DFT results

bare θ-TaN(0001), ending in Ta, surface Ta atom (bonded to H and 3 N; level with the adsorbate-free surface's top heavy atom) beside reacted EtOH (split into C2H5O (on Ta) and H (on Ta)), coverage 1.12 per nm²
functional: r²SCAN+rVV10
remark: the surface is metastable, as it has a lower form; other products may be lower
d_Ta-H: 1.84 angstrom
length of the shortest tantalum–nitrogen bond: 2.22 angstrom
longest Ta–N bond length: 2.25 angstrom